Calculated properties

crystal  space group  case  theory  remark  computed band gap [eV]
Bi2NaO6Ta  R3  R3 ordered phase, 46% dissimilar pairs  HSEsol  -  3.6
CdMgS2  P4/mmm  under 6 GPa  HSE06  -  1.2
Pt5SSe8Te  P3m1  +1% biaxial strain in the (0001) plane  r2SCAN+D3(BJ)  -  0.0
C12O12Ru4S4  I-43m  at 3 GPa  rVV10  -  2.3
S2SnZn  P6_3mc  -  GW (G₀W₀@r2SCAN)  -  1.8
AuCaGaZn2  I4mm  using the SrAuZn2Ga cell parameters  PBEsol  -  0.0
La2P  I4/mmm  -2.25% (001) biaxial strain, out-of-plane dimension fixed  r²SCAN  -  0.0
Pb3Se2SnTe2  P4/mmm  -  LAK  doubtful: so small a gap may close between the k-points  0.0